1. free-standing (001) slab of monoclinic (P21/c) HfO2 with 6 cation layers, biaxially strained by +3%, no adsorbates: one-shot HSE06 on r2SCAN+rVV10 orbitals and geometries (remark: not checked against measurements; the k-mesh can miss a band edge) electron affinity (from the bulk band edge, mean of both faces) 2.60 eV